| compound | case | theory | remark | result |
|---|---|---|---|---|
| α-cristobalite SiO2(101) surface with 4.9 single silanol groups per nm² | band of the Si-O stretch of OH bonded to Si (the 3rd highest in wavenumber of 3 such; one mode per cell) at the reacting site after the step O-H* + Si(nPr)(OMe)3 → O-Si(OMe)3* + C3H8, 1.6 nm² cell | rev-vdW-DF2 | not checked against measurements; the product may have lower forms | IR intensity per cell with the field normal to the surface 26 km/mol |
| (2×1)-reconstructed Si(100) surface with each dimer atom capped by a single H | band of the antisymmetric deformation of CH3 bonded to C (2 modes per cell) at the reacting site after the step Si-H* + Ru(EtCp)(dmpd) → Si-Ru(EtCp)* + Hdmpd (dmpd = 2,4-dimethylpentadienyl), 1.2 nm² cell | DFT (PBEsol) | not checked against measurements; the product may have lower forms; rough, from few k-points | IR band intensity per simulation cell (sum over both field directions parallel to the surface) 18 km/mol |
| β-Si3N4(0001) with NH2 and NH coverages of 6.0 and 6.0 nm⁻² | band of the symmetric N-H stretch of NH2 bonded to Si (one mode per cell) at the reacting site after the step N-HfCl(NH2)2* + NH3 → N-Hf(NH2)3* + HCl (earlier: HfCl4 binds at N-H and loses Cl as HCl, then NH3 replaces the grafted group's Cl with NH2, releasing HCl (twice)), 1.5 nm² cell | r2SCAN+rVV10 | not checked against measurements; the product may have lower forms | IR intensity per cell with the field normal to the surface 3.2 km/mol |
| (001) facet of monoclinic HfO2 hydroxylated to 7.6 bridging OH sites per nm² | band of the bend of OH bonded to two Hf (the higher in wavenumber of 2 such; one mode per cell) at the reacting site before the step O-H* + O-MoO2Cl* → (O)2MoO2* + HCl (earlier: MoO2Cl2 binds at O-H and loses Cl as HCl), 1.1 nm² cell | DFT (PBEsol) | not checked against measurements | IR intensity per cell with the field normal to the surface 0.1 km/mol |